First-principles data

a-SiO2 surface, OH coverage 4.1 nm⁻², reaction O-H* + O-Sb(NMe2)2* → (O)2Sb(NMe2)* + HNMe2 (later ligand exchange; following O-H* + Sb(NMe2)3 → O-Sb(NMe2)2* + HNMe2; the grafted Sb is bonded to one O of the surface), lateral cell area of 1.45 nm² by transition-state theory on ωB97M-V//r2SCAN+rVV10 (remark: r2SCAN+rVV10 missed its lab check on barriers; may be largely strain; one patch of a glass that a learned potential made; the products lie above the transition state) -> log k (base 10, s⁻¹), 100 °C 9.4, log k (base 10, s⁻¹), 200 °C 10.0, log k (base 10, s⁻¹), 300 °C 10.4, log k (base 10, s⁻¹), 400 °C 10.7